{"compound": "Ga4BP5", "space_group": "R3m", "method": "PBEsol", "atomic volume [Å3/atom]": 18.4}
{"compound": "silicon(IV) oxide", "space_group": "No. 40", "system": "P-for-O substitution (site 3 of 3), 1 out of 24", "method": "TASK", "total magnetic moment per cell [Bohr magnetons]": 1.002, "maximum atom-resolved spin moment [Bohr magnetons]": 0.411}
{"compound": "Ta2Pt2SiGe", "space_group": "Pmn21", "method": "r2SCAN", "mean bond length at the Ge site for 9-fold coordination [Å]": 2.641}
{"compound": "Zr2ZnIn", "system": "(100) film, thickness ≈ 11 Å, indexed as {110} in the underlying tetragonal cell, Cd substituted for the outermost In", "method": "vdW-DF-cx", "theoretical energy band gap [eV]": 0.00}